Simulation summary

compound & symmetry & method & result \\
\hline
LiCdSBr & P3m1 & r2SCAN+rVV10 & hull distance 54 meV/atom; atomization energy per atom 3.08 eV/atom; crystallographic density D_x 3.84 g/cm^3 \\
monoclinic TiSbS4 & C2/m, No. 12 & r2SCAN+rVV10 & compression modulus 37 GPa \\
RbAgSe & P63/mmc & r2SCAN+rVV10 & electron DOS mass m_de 0.13 m₀; effective density of states for electrons at T = 300 K 1.1e+18 per cm³; energy of the next conduction band above the lowest one 0.95 eV; valence-band hole effective mass 0.43 m₀; density of states effective mass of holes 1.1 m₀; valence band effective density of states N_v at 300 K 3.1e+19 per cm³ \\
Hg4AsI5 & Cmce & r2SCAN+rVV10 & number of electrons in occupied 5d states per Hg atom 9.9; occupied Hg 5d band centre relative to the VBM -6.29 eV; number of electrons in occupied 4s states per As atom 1.8; occupied As 4s band centre relative to the VBM -10.85 eV; number of electrons in occupied 4p states per As atom 3.9; number of electrons in occupied 5p states per I atom 5.5 \\
orthorhombic Rb2CrBr2Cl2 & Cmce, No. 64 & hybrid DFT (HSE06) & theoretical E_g^dir 2.86 eV \\
trigonal Ba3CaRe2O9 & P-3m1, No. 164 & DFT (r2SCAN) & shortest Re–O distance 1.91 Å; shortest Ca–O distance 2.26 Å; shortest Ba–O distance 2.87 Å \\
tetragonal Ba2SrMg & P4/mmm, No. 123 & DFT (r2SCAN) & C_abs/V of a small sphere in water (400–700 nm) 43 μm²/μm³; C_abs/V of a small sphere in water (700–1350 nm) 8.6 μm²/μm³ \\
tetragonal Sn3As2P & I4/mmm, No. 139 & DFT (r2SCAN) & atomic volume 23.0 Å³/atom \\
tetragonal MnPtCu2 & P4/mmm, No. 123 & DFT (r2SCAN) & ρλ along the worst axis 16.9 ×10⁻¹⁶ Ω m²; charge-current spin polarization P_j 44 % \\
triclinic dichloroquinacridone (C20H10Cl2N2O2) & P-1, No. 2 & r2SCAN+rVV10 & hull distance 247 meV/atom; atomization energy per atom 5.56 eV/atom; crystallographic density D_x 1.75 g/cm^3 \\
tetragonal TiNb2Mo & P4/mmm, No. 123 & DFT (r2SCAN) & intensity reflection coefficient at 450 nm 57 %; intensity reflection coefficient at 550 nm 56 %; intensity reflection coefficient at 633 nm 58 %; intensity reflection coefficient at 650 nm 58 % \\
trigonal Rb3LiTl2F9 & P-3m1, No. 164 & DFT (r2SCAN) & E_f -2.54 eV/atom \\
tetragonal BaSc2Bi2O & P4/mmm, No. 123 & r2SCAN+rVV10 & electric field gradient V_zz at Ba -0.09 ×10²¹ V/m²; quadrupole asymmetry parameter for barium 0.00; absolute value of eQV_zz/h at the barium nucleus 0.524 MHz; highest nuclear quadrupole resonance frequency of barium 0.262 MHz; electric field gradient V_zz at Sc -4.00 ×10²¹ V/m²; quadrupole asymmetry parameter for scandium 0.68 \\
tetragonal Hf2Fe2CoRhAl2 & P-4m2, No. 115 & DFT (r2SCAN) & magnetic moment per atom 0.00 Bohr magnetons per atom \\
cubic Mg24Zr5 & I-43m, No. 217 & DFT (r2SCAN) & shortest Mg–Mg distance 2.79 Å; shortest Mg–Zr distance 3.10 Å \\
monoclinic trichlorosulfonium tetrachloroaluminate (AlSCl7) & Pc, No. 7 & r2SCAN+rVV10 & electric field gradient V_zz at Al 0.47 ×10²¹ V/m²; quadrupole asymmetry parameter for aluminum 0.67; absolute value of eQV_zz/h at the aluminum nucleus 1.67 MHz; highest nuclear quadrupole resonance frequency of aluminum 0.466 MHz; electric field gradient V_zz at S -15.8 ×10²¹ V/m²; quadrupole asymmetry parameter for sulfur 0.07 \\